amorphous TiO2 with 4.1×10¹⁴ OH/cm², reaction O-H* + Ru(cymene)(chd) → O-Ru(chd)(cymene·H)* (Ru(cymene)(chd) = (1,3-cyclohexadiene)(p-cymene)ruthenium), 1.46 nm² cell by r²SCAN+rVV10 (remark: one patch of a glass that a learned potential made) → partial charge of the reacting O atom at the transition state from Bader analysis -1.08 e, partial charge of the reacting H atom at the transition state from Bader analysis 0.42 e, partial charge of the reacting Ru atom at the transition state from Bader analysis 0.81 e, partial charge of the reacting C atom at the transition state from Bader analysis -0.15 e
gas-phase dissociative ionization e⁻ + cod → C8H11⁺ (SMILES [CH]1/C=C\CC/C=C\C1) + H + 2 e⁻, parent molecule: 1,5-cyclooctadiene by ωB97M-V//ωB97X-D3(BJ) → thermochemical threshold at 0 K 10.36 eV
the reaction Mo(OH)N* → MoON* + H* on Mo/N-terminated β-Mo2N(001) by harmonic transition-state theory on optB88-vdW//rev-vdW-DF2 (remark: the same calculation in rev-vdW-DF2 missed its lab check on barriers) → log10(k_1/s⁻¹), forward step, T = 200 °C 1.6, log10(k_1/s⁻¹), forward step, T = 300 °C 3.6, log10(k_1/s⁻¹), forward step, T = 400 °C 5.0, log10 of the reverse reaction rate per site in s⁻¹ at unit coverages and 300 °C 0.8
C2 dissociation (C2* → 2 C*) over Rh(211) by harmonic transition-state theory on rev-vdW-DF2 (remark: this method missed its lab check on barriers) → log10(k_1/s⁻¹), forward step, T = 200 °C -1.9, log10(k_1/s⁻¹), forward step, T = 300 °C 0.8, log10(k_1/s⁻¹), forward step, T = 400 °C 2.6, log10 of the reverse reaction rate per site in s⁻¹ at unit coverages and 300 °C -4.4